Simulation summary

According to PBEsol+U+SOC, Ba2PtCuAl4 [Amm2, No. 38] has a density of states N(E) averaged over approximately EF ± 0.2 eV of 0.532 states/eV per atom.
According to r²SCAN-L, ScAl2Ga6 [P6/mmm, No. 191] (remark: doubtful: the k-mesh, or the interpolation on it, may be too coarse) has a density of states N(E) averaged over approximately EF ± 0.2 eV of 0.397 states/eV per atom.
According to r2SCAN meta-GGA, Ti2VPtN [P4/mmm, No. 123] (-1.5% biaxial strain in (110), no Poisson relaxation) has a density of states N(E) averaged over approximately EF ± 0.2 eV of 0.541 states/eV per atom, a strain energy Es of 11.03 meV per atom and a mean in-plane stress σ∥ (positive = tensile) of -9.137 GPa.
According to optB88-vdW, Na2Li2MoO4 [C2/m, No. 12] has a density of states N(E) averaged over approximately EF ± 0.2 eV of 0.373 states/eV per atom, a spin polarisation in the vicinity of the Fermi level of 97.45 % and a highest spin magnetic moment among all atomic sites of 1.551 Bohr magnetons.